Simulation summary

hybrid DFT (HSE06) predicts that PbFCl-type YSF has a C33 of 179.3 GPa, a C44 of 55.43 GPa, a νH of 0.276, a longitudinal acoustic velocity (polycrystalline average) of 6.311 km s⁻¹, a speed of sound (shear waves, polycrystal) of 3.510 km s⁻¹ and a θD from elastic constants of 460.4 K.
DFT (r2SCAN) gives CaPtN in P4_2/mmc, #131 (on the lattice of BaPtN) a C33 of 55.85 GPa, a C44 of 6.17 GPa and a νH of 0.326.
r²SCAN+rVV10 predicts that Ba2SBr2 in R-3m, #166 (on the lattice of Pb2SBr2) has a C33 of 72.59 GPa, a C44 of 28.85 GPa and a νH of 0.380.
DFT (PBEsol) gives Lu2Ge2O7 in P4_32_12, #96 a C33 of 280.0 GPa, a C44 of 47.92 GPa, a νH of 0.314, a longitudinal acoustic velocity (polycrystalline average) of 5.697 km s⁻¹, a speed of sound (shear waves, polycrystal) of 2.969 km s⁻¹ and a θD from elastic constants of 425.9 K.